DFT results

Formula, Symmetry, Theory, Remark, Mixing enthalpy with respect to R3m Hg₂Zn₃S₅ and R3m Cd₂Zn₃S₅ [meV per atom]
Cd₃HgZn₆S₁₀, Pm, HSE06, doubtful: it includes the strain energy of another functional's geometry, -0.350